| Crystal | Symmetry | Method | Remark | Energy of formation [eV per atom] |
|---|---|---|---|---|
| WTiC | R3m | DFT (PBEsol) | - | -0.4 |
| NbAlN2 | P3m1 | DFT-LDA | doubtful: it includes the strain energy of another functional's geometry | -1.2 |
| VCoSi | F-43m | DFT (PBE) | doubtful: it includes the strain energy of another functional's geometry | -0.5 |
| NiAg | I41/amd | r2SCAN meta-GGA | doubtful: it includes the strain energy of another functional's geometry | 0.3 |
| tantalum phosphide (TaP) | P-6m2 | rev-vdW-DF2 | - | -1.0 |
| InAl2P2As | I-4m2 | rSCAN | doubtful: it includes the strain energy of another functional's geometry | -0.6 |
| TiCuCoAl | P4mm | PET-OMat-S (machine-learned potential) | - | -0.4 |
| NbCuRhAl | P4mm | DFT (PBEsol) | - | -0.5 |
| TaW2Ti | Pmmm | PET-OMAD-S (machine-learned potential) | - | 0.0 |
| WVC2 | P-3m1 | DFT (PBEsol) | - | -0.1 |
| Al3BN4 | P-43m | TPSS | - | -1.2 |
| Li5Cd2 | R-3m | DFT (PBEsol) | - | -0.2 |
| La3YS4 | Pm-3m | DFT (PBEsol) | - | -2.2 |
| GePbC2 | P-4m2 | DFT-LDA | - | 1.0 |
| TaRuRhCu | P4mm | SCAN | doubtful: it includes the strain energy of another functional's geometry | -0.3 |
| CaGaO | P4/nmm | r2SCAN meta-GGA | - | -1.9 |
| LaPd2Ge2 | I4/mmm | DFT (PBE) | doubtful: it includes the strain energy of another functional's geometry | -0.8 |
| In2AlPSb2 | I-4m2 | PET-OMat-S (machine-learned potential) | - | -0.1 |
| Ta2GeSi3 | P4mm | r2SCAN meta-GGA | - | -0.3 |
| KSnP | P63mc | DFT-LDA | - | -0.4 |
| RhCu | P3m1 | r2SCAN meta-GGA | - | 0.1 |
| Hf3NbC4 | Pm-3m | DFT-LDA | - | -0.9 |
| MgZn2S3 | I-4m2 | DFT-LDA | doubtful: it includes the strain energy of another functional's geometry | -1.1 |
| Cs2NaSbCl6 double perovskite | - | PET-OMat-S (machine-learned potential) | - | -1.7 |